{"formula": "Ge3 Sn1 Te4", "sg": "Pmmm, no. 47", "xc": "DFT (LDA)", "remark": "doubtful: it includes the strain energy of another functional's geometry", "formation energy from the elements [eV/atom]": -0.1}
{"formula": "Al3 Co2 Cu1", "sg": "I4/mmm, no. 139", "xc": "DFT (LDA)", "formation energy from the elements [eV/atom]": -0.5}
{"formula": "C10H10Br2CdN6O2", "sg": "P-1, no. 2", "xc": "r2SCAN+D3(BJ)", "remark": "doubtful: it includes the strain energy of another functional's geometry", "formation energy from the elements [eV/atom]": -0.3}
{"formula": "Pb2ZnO3", "sg": "P-3m1", "xc": "PBEsol+D3(BJ)", "formation energy from the elements [eV/atom]": -1.0}